LAK with a full core hole on r2SCAN geometries predicts that an O atom (neighbours In at 2.08 Å (which has 6 O), In at 2.16 Å (6 O), In at 2.18 Å (6 O)) in amorphous In-Ga-Zn oxide (In:Ga:Zn = 2:3:1) (defect-free, quenched sample 1, 1 eV broadening, energy scale calibrated to ZnO's measured peak) (remark: such values missed their lab check; a learned potential made the glass) has an O K-edge absorption threshold (taken at a cross-section of 0.25 Mb) of 531.12 eV, a normalized first moment of the O K-edge XAS spectrum over 528–548 eV of 537.87 eV, an E_peak (O K-edge XAS, peak 1 of 2) of 532.5 eV and an O K-edge XAS peak position (peak 2 of 2) of 536.8 eV.
r2SCAN with half a core hole predicts that an O atom (neighbours Zn at 1.98 Å (which has 4 O), Zn at 2.01 Å (4 O), Zn at 2.02 Å (4 O), Zn at 2.14 Å (4 O), Zn at 2.24 Å (4 O); 2.37 Å from the defect) at an O vacancy (charge +2; the missing O was bonded to 4 Zn; nearest metals Zn at 1.7 Å, Zn at 2.4 Å, Zn at 2.7 Å, Zn at 2.9 Å and In at 3.1 Å) in amorphous ternary oxide containing indium and zinc in a mole ratio of 1 to 5 (broadening width 1 eV, energies corrected to reproduce the experimental peak in ZnO) (remark: such values missed their lab check; a learned potential made the glass; includes a lasting rearrangement of the glass) has an O K-edge absorption threshold (taken at a cross-section of 0.25 Mb) of 532.04 eV, a normalized first moment of the O K-edge XAS spectrum over 528–548 eV of 538.62 eV, an E_peak (O K-edge XAS, peak 1 of 2) of 535.0 eV and an O K-edge XAS peak position (peak 2 of 2) of 544.8 eV.
LAK with a full core hole on r2SCAN geometries predicts that an O atom (neighbours Ga at 2.03 Å (which has 5 O), In at 2.08 Å (5 O), In at 2.11 Å (6 O), Ga at 2.12 Å (6 O)) in amorphous ternary oxide containing indium and gallium in a mole ratio of 1 to 2 (quenched, defect-free, sample ID 2, 1 eV broadening applied, energy calibrant: measured ZnO peak) (remark: such values missed their lab check; a learned potential made the glass) has an O K-edge absorption threshold (taken at a cross-section of 0.25 Mb) of 531.62 eV, a normalized first moment of the O K-edge XAS spectrum over 528–548 eV of 539.03 eV, an E_peak (O K-edge XAS, peak 1 of 2) of 535.4 eV and an O K-edge XAS peak position (peak 2 of 2) of 540.7 eV.
r2SCAN with half a core hole predicts that an O atom (of a hydroxyl; neighbours In at 2.21 Å (which has 6 O), In at 2.22 Å (6 O), Ga at 2.23 Å (5 O); H at 0.965 Å; 0.96 Å from the defect) at interstitial H (charge +1; as a hydroxyl; nearest metals Ga at 2.6 Å, In at 2.7 Å, In at 2.7 Å, Ga at 3.0 Å and Zn at 3.4 Å) in am-InGaZnO4 (broadening width 1 eV, energies corrected to reproduce the experimental peak in ZnO) (remark: such values missed their lab check; a learned potential made the glass; includes a lasting rearrangement of the glass) has an O K-edge absorption threshold (taken at a cross-section of 0.25 Mb) of 533.54 eV, a normalized first moment of the O K-edge XAS spectrum over 528–548 eV of 540.33 eV, an E_peak (O K-edge XAS, peak 1 of 3) of 536.1 eV, an O K-edge XAS peak position (peak 2 of 3) of 540.0 eV and a position of the 3rd of 3 oxygen K-edge X-ray absorption peaks of 546.0 eV.
r2SCAN with half a core hole predicts that the O atom (of those within 4 Å) whose 1s level changes most at an O vacancy (charge 0) in amorphous In-Ga-Zn oxide (In:Ga:Zn = 2:1:1) (remark: such values missed their lab check; a learned potential made the glass; some sites may ionize in a larger cell; some sites include a lasting rearrangement of the glass) has an O K-edge XAS onset energy averaged over the 3 sites coordinated by 3 In (at a cross section of 0.25 Mb, broadened by 1 eV, aligned to the experimental ZnO peak) of 530.85 eV, an O K-edge absorption onset averaged over the 3 sites bonded to 3 In and 1 Zn (0.25 Mb threshold, 1 eV broadening, calibrated to the measured ZnO peak) of 531.17 eV, an O K-edge XAS onset energy averaged over the 3 sites coordinated by 4 In (at a cross section of 0.25 Mb, broadened by 1 eV, aligned to the experimental ZnO peak) of 531.08 eV, a 3-site average of the K-shell photoabsorption threshold E_th of O in a coordination environment of 1 In, 1 Ga and 2 Zn (0.25 Mb crossing, 1 eV smearing, calibrated to the experimental ZnO peak position) of 531.68 eV and a normalized first moment of the O K-edge absorption spectrum over 528–548 eV (1 eV broadening, calibrated to the measured ZnO peak, 33-site average) of 538.55 eV.
r2SCAN with half a core hole gives an O atom (neighbours Zn at 1.89 Å (which has 3 O), Zn at 2.07 Å (4 O), In at 2.17 Å (6 O), In at 2.26 Å (5 O); 2.56 Å from the defect) at an O vacancy (charge +2; the missing O was bonded to 1 In and 3 Zn; nearest metals Zn at 2.2 Å, Zn at 2.2 Å, In at 2.6 Å, Zn at 2.6 Å and Zn at 3.5 Å) in amorphous ternary oxide containing indium and zinc in a mole ratio of 1 to 3 (broadening width 1 eV, energies corrected to reproduce the experimental peak in ZnO) (remark: such values missed their lab check; a learned potential made the glass) an O K-edge absorption threshold (taken at a cross-section of 0.25 Mb) of 531.47 eV, a normalized first moment of the O K-edge XAS spectrum over 528–548 eV of 538.42 eV, an E_peak (O K-edge XAS, peak 1 of 3) of 534.1 eV, an O K-edge XAS peak position (peak 2 of 3) of 537.8 eV and a position of the 3rd of 3 oxygen K-edge X-ray absorption peaks of 543.6 eV.
r2SCAN with a full core hole gives an O atom (neighbours Zn at 1.90 Å (which has 5 O), In at 2.13 Å (5 O), In at 2.14 Å (6 O)) in a-InGaZnO (In:Ga:Zn = 10:1:1) (quenched, defect-free, sample ID 5, 1 eV broadening applied, energy calibrant: measured ZnO peak) (remark: such values missed their lab check; a learned potential made the glass) an O K-edge absorption threshold (taken at a cross-section of 0.25 Mb) of 530.81 eV, a normalized first moment of the O K-edge XAS spectrum over 528–548 eV of 538.32 eV, an E_peak (O K-edge XAS, peak 1 of 5) of 533.0 eV, an O K-edge XAS peak position (peak 2 of 5) of 536.2 eV, a position of the 3rd of 5 oxygen K-edge X-ray absorption peaks of 538.4 eV and an O K-edge XANES peak energy (peak 4 of 5) of 544.3 eV.
r2SCAN with half a core hole predicts that an O atom (neighbours Zn at 1.98 Å (which has 4 O), Zn at 2.10 Å (4 O), In at 2.11 Å (5 O), In at 2.15 Å (5 O)) in amorphous ternary oxide containing indium and zinc in a mole ratio of 1 to 2 (quenched, defect-free, sample ID 6, 1 eV broadening applied, energy calibrant: measured ZnO peak) (remark: such values missed their lab check; a learned potential made the glass) has an O K-edge absorption threshold (taken at a cross-section of 0.25 Mb) of 531.61 eV, a normalized first moment of the O K-edge XAS spectrum over 528–548 eV of 538.42 eV, an E_peak (O K-edge XAS, peak 1 of 2) of 534.5 eV and an O K-edge XAS peak position (peak 2 of 2) of 538.3 eV.